isolated slab with 6 metal-atom layers built from bulk P21/c ZrO₂ in the (1̄11) orientation, bare, doped with 2 N for O and 1 O vacancy per 44 Å² cell, dopants in the second cation layer by LDA on r²SCAN+rVV10 geometries (remark: the same calculation in r2SCAN+rVV10 missed its lab check; includes a move of the O vacancy to the surface) -> segregation energy E_seg relative to the slab center (negative = favorable) -0.568 eV per N